{"compound": "orthorhombic ScNi2Al2Si", "space_group": "Cmcm, No. 63", "method": "the RPA on formation and cohesion (on r²SCAN's orbitals)", "ΔE_f^RPA [eV atom⁻¹]": -0.61, "RPA cohesive energy [eV atom⁻¹]": 4.50}
{"compound": "fluorite calcium fluoride", "method": "the RPA on formation and cohesion (on r²SCAN's orbitals)", "ΔE_f^RPA [eV atom⁻¹]": -4.19, "RPA cohesive energy [eV atom⁻¹]": 5.20, "measured": "formation enthalpy -1219.6 kJ/mol, cohesive energy 370.6 kcal/mol (experimental atomization energy per formula unit)"}
{"compound": "LiAsF6", "space_group": "R-3", "method": "the RPA on formation and cohesion (on r²SCAN's orbitals)", "remark": "from grey As", "ΔE_f^RPA [eV atom⁻¹]": -2.56}
{"compound": "trigonal Hf2TaC2N", "space_group": "P-3m1, No. 164", "method": "the RPA on formation and cohesion (on r²SCAN's orbitals)", "ΔE_f^RPA [eV atom⁻¹]": -1.26, "RPA cohesive energy [eV atom⁻¹]": 7.89}
{"compound": "orthorhombic ScFeP", "space_group": "Pnma, No. 62", "method": "the RPA on formation and cohesion (on r²SCAN's orbitals)", "ΔE_f^RPA [eV atom⁻¹]": -1.03, "RPA cohesive energy [eV atom⁻¹]": 4.86}
{"compound": "rhombohedral SrNiF6", "space_group": "R-3, No. 148", "method": "the RPA on formation and cohesion (on r²SCAN's orbitals)", "ΔE_f^RPA [eV atom⁻¹]": -2.53, "RPA cohesive energy [eV atom⁻¹]": 3.80}
{"compound": "CaSc2O4", "space_group": "Cmcm", "method": "the RPA on formation and cohesion (on r²SCAN's orbitals)", "ΔE_f^RPA [eV atom⁻¹]": -3.69, "RPA cohesive energy [eV atom⁻¹]": 6.44}
{"compound": "CaBr2F8", "space_group": "P4/mcc", "method": "the RPA on formation and cohesion (on r²SCAN's orbitals)", "ΔE_f^RPA [eV atom⁻¹]": -1.70, "RPA cohesive energy [eV atom⁻¹]": 2.58}